Computed values

When 3R-silver ferrite is calculated with r2SCAN+U, the mean Bader atomic volume of silver is 18.4 Å³, the mean Bader atomic volume of iron is 7.6 Å³ and the mean Bader atomic volume of oxygen is 12.0 Å³.
When Sc<sub>3</sub>VO<sub>6</sub> (space group R-3) is calculated with r2SCAN+U, the mean Bader atomic volume of scandium is 8.6 Å³, the mean Bader atomic volume of vanadium is 7.8 Å³ and the mean Bader atomic volume of oxygen is 13.5 Å³.
When Cu3CdTi4O12 (space group Im-3) is calculated with r2SCAN+U, the mean Bader atomic volume of copper is 9.5 Å³, the mean Bader atomic volume of cadmium is 13.1 Å³, the mean Bader atomic volume of titanium is 6.7 Å³ and the mean Bader atomic volume of oxygen is 11.2 Å³.
When GdYO<sub>2</sub> (space group P6<sub>3</sub>/mmc) is calculated with r2SCAN, the mean Bader atomic volume of gadolinium is 28.4 Å³, the mean Bader atomic volume of yttrium is 13.1 Å³ and the mean Bader atomic volume of oxygen is 15.9 Å³.
When Y<sub>3</sub>RhPd (space group P-1) is calculated with r2SCAN, the mean Bader atomic volume of yttrium is 18.9 Å³, the mean Bader atomic volume of rhodium is 33.2 Å³ and the mean Bader atomic volume of palladium is 30.4 Å³.
When BaCu<sub>4</sub>SbP<sub>2</sub> (space group P4/mmm) is calculated with r2SCAN, the mean Bader atomic volume of barium is 25.6 Å³, the mean Bader atomic volume of copper is 14.0 Å³, the mean Bader atomic volume of antimony is 24.7 Å³ and the mean Bader atomic volume of phosphorus is 22.8 Å³.
We ran r2SCAN+rVV10 on Rb<sub>3</sub>Al<sub>2</sub>As<sub>3</sub> (space group P2<sub>1</sub>/m) and found that its mean Bader atomic volume of rubidium is 29.0 Å³, its mean Bader atomic volume of aluminum is 7.7 Å³ and its mean Bader atomic volume of arsenic is 43.2 Å³.
We ran r2SCAN on Fe<sub>3</sub>Ni<sub>2</sub>Rh<sub>2</sub> (space group C2/m) and found that its mean Bader atomic volume of iron is 10.9 Å³, its mean Bader atomic volume of nickel is 11.2 Å³ and its mean Bader atomic volume of rhodium is 15.8 Å³.
We ran r2SCAN+rVV10 on RaInSb (space group Pnma) and found that its mean Bader atomic volume of radium is 34.5 Å³, its mean Bader atomic volume of indium is 32.3 Å³ and its mean Bader atomic volume of antimony is 48.5 Å³.
When Na<sub>2</sub>Al<sub>2</sub>O(BO<sub>3</sub>)<sub>2</sub> (space group Cc) is calculated with r2SCAN, the mean Bader atomic volume of sodium is 8.8 Å³, the mean Bader atomic volume of aluminum is 3.5 Å³, the mean Bader atomic volume of boron is 1.6 Å³ and the mean Bader atomic volume of oxygen is 17.4 Å³.
We ran r2SCAN on BaCu<sub>2</sub>Se<sub>3</sub> (space group P2<sub>1</sub>/m) and found that its mean Bader atomic volume of barium is 26.9 Å³, its mean Bader atomic volume of copper is 14.0 Å³ and its mean Bader atomic volume of selenium is 29.3 Å³.
When CrSiTe<sub>4</sub> (space group C2/m) is calculated with r2SCAN+rVV10, the mean Bader atomic volume of chromium is 11.9 Å³, the mean Bader atomic volume of silicon is 14.1 Å³ and the mean Bader atomic volume of tellurium is 33.2 Å³.
We ran r2SCAN+rVV10 on C<sub>16</sub>H<sub>14</sub>Cl<sub>2</sub>N<sub>2</sub> (space group P-1) and found that its mean Bader atomic volume of carbon is 9.6 Å³, its mean Bader atomic volume of hydrogen is 6.4 Å³, its mean Bader atomic volume of nitrogen is 10.7 Å³ and its mean Bader atomic volume of chlorine is 30.7 Å³.
When RbMgCrCl6 (space group P312) is calculated with r2SCAN+U+rVV10, the mean Bader atomic volume of rubidium is 28.3 Å³, the mean Bader atomic volume of magnesium is 5.4 Å³, the mean Bader atomic volume of chromium is 9.1 Å³ and the mean Bader atomic volume of chlorine is 30.8 Å³.
When C<sub>8</sub>H<sub>11</sub>FN<sub>6</sub>O<sub>7</sub> (space group Cc) is calculated with r2SCAN+rVV10, the mean Bader atomic volume of carbon is 6.7 Å³, the mean Bader atomic volume of hydrogen is 2.7 Å³, the mean Bader atomic volume of oxygen is 17.0 Å³, the mean Bader atomic volume of nitrogen is 12.6 Å³ and the mean Bader atomic volume of fluorine is 14.2 Å³.
We ran r2SCAN on RbTa<sub>3</sub>O<sub>6</sub>(TeO<sub>3</sub>)<sub>2</sub> (space group Pbcm) and found that its mean Bader atomic volume of rubidium is 24.2 Å³, its mean Bader atomic volume of tantalum is 9.2 Å³, its mean Bader atomic volume of tellurium is 17.9 Å³ and its mean Bader atomic volume of oxygen is 14.5 Å³.
When Mg<sub>6</sub>Rh<sub>2</sub>Ag (space group P-3m1) is calculated with r2SCAN, the mean Bader atomic volume of magnesium is 6.6 Å³, the mean Bader atomic volume of rhodium is 43.6 Å³ and the mean Bader atomic volume of silver is 27.6 Å³.
We ran r2SCAN+rVV10 on Rb<sub>5</sub>InBr<sub>6</sub> (space group C2/m) and found that its mean Bader atomic volume of rubidium is 29.5 Å³, its mean Bader atomic volume of indium is 33.8 Å³ and its mean Bader atomic volume of bromine is 47.3 Å³.
We ran r2SCAN on Ta2GaB (space group P63/mmc) and found that its mean Bader atomic volume of tantalum is 14.2 Å³, its mean Bader atomic volume of gallium is 19.2 Å³ and its mean Bader atomic volume of boron is 11.7 Å³.
When Ba<sub>2</sub>Au<sub>6</sub>GaSi<sub>2</sub> (space group R-3m) is calculated with r2SCAN, the mean Bader atomic volume of barium is 28.5 Å³, the mean Bader atomic volume of gold is 29.1 Å³, the mean Bader atomic volume of gallium is 14.7 Å³ and the mean Bader atomic volume of silicon is 14.8 Å³.
We ran r2SCAN on Y4NiPt3 (space group Pm) and found that its mean Bader atomic volume of yttrium is 15.6 Å³, its mean Bader atomic volume of nickel is 22.8 Å³ and its mean Bader atomic volume of platinum is 29.3 Å³.
When monoclinic Cu5PtCl12 (space group C2/m, No. 12) is calculated with r2SCAN+U+rVV10, the mean Bader atomic volume of copper is 11.5 Å³, the mean Bader atomic volume of platinum is 14.2 Å³ and the mean Bader atomic volume of chlorine is 25.4 Å³.
We ran r2SCAN+rVV10 on Zr2AsTe2 (space group R-3m) and found that its mean Bader atomic volume of zirconium is 14.7 Å³, its mean Bader atomic volume of arsenic is 26.7 Å³ and its mean Bader atomic volume of tellurium is 37.4 Å³.
When Cu<sub>2</sub>Mg<sub>3</sub>(AsO<sub>4</sub>)<sub>3</sub> (space group C2/c) is calculated with r2SCAN+U, the mean Bader atomic volume of copper is 14.5 Å³, the mean Bader atomic volume of magnesium is 4.7 Å³, the mean Bader atomic volume of arsenic is 7.3 Å³ and the mean Bader atomic volume of oxygen is 14.3 Å³.
We ran r2SCAN+rVV10 on C<sub>10</sub>H<sub>8</sub>MnO<sub>6</sub> (space group C2/c) and found that its mean Bader atomic volume of manganese is 10.2 Å³, its mean Bader atomic volume of hydrogen is 6.7 Å³, its mean Bader atomic volume of carbon is 8.9 Å³ and its mean Bader atomic volume of oxygen is 14.6 Å³.
We ran r2SCAN on Pd<sub>3</sub>AuGa<sub>2</sub> (space group Ibam) and found that its mean Bader atomic volume of palladium is 17.5 Å³, its mean Bader atomic volume of gold is 17.7 Å³ and its mean Bader atomic volume of gallium is 12.3 Å³.
We ran r2SCAN on Rb<sub>2</sub>CeU<sub>3</sub>O<sub>12</sub> (space group R-3m) and found that its mean Bader atomic volume of rubidium is 31.7 Å³, its mean Bader atomic volume of cerium is 16.0 Å³, its mean Bader atomic volume of uranium is 14.3 Å³ and its mean Bader atomic volume of oxygen is 17.8 Å³.
We ran r2SCAN+rVV10 on Rb2HfSeS2 (space group Cmcm) and found that its mean Bader atomic volume of rubidium is 29.0 Å³, its mean Bader atomic volume of hafnium is 13.9 Å³, its mean Bader atomic volume of selenium is 47.4 Å³ and its mean Bader atomic volume of sulfur is 32.8 Å³.
When Mg<sub>2</sub>Pt<sub>3</sub>Zn (space group Cmmm) is calculated with r2SCAN, the mean Bader atomic volume of magnesium is 5.1 Å³, the mean Bader atomic volume of platinum is 23.1 Å³ and the mean Bader atomic volume of zinc is 10.6 Å³.
We ran r2SCAN on Zr<sub>2</sub>Ir<sub>5</sub>Si<sub>3</sub> (space group Cmc2<sub>1</sub>) and found that its mean Bader atomic volume of zirconium is 12.3 Å³, its mean Bader atomic volume of iridium is 19.7 Å³ and its mean Bader atomic volume of silicon is 9.4 Å³.
We ran r2SCAN on BiIn<sub>2</sub>MoO<sub>8</sub> (space group Cmmm) and found that its mean Bader atomic volume of bismuth is 15.2 Å³, its mean Bader atomic volume of indium is 11.6 Å³, its mean Bader atomic volume of molybdenum is 8.7 Å³ and its mean Bader atomic volume of oxygen is 13.5 Å³.
We ran r2SCAN+rVV10 on Pb<sub>2</sub>PoS (space group R-3m) and found that its mean Bader atomic volume of lead is 26.7 Å³, its mean Bader atomic volume of polonium is 41.5 Å³ and its mean Bader atomic volume of sulfur is 28.8 Å³.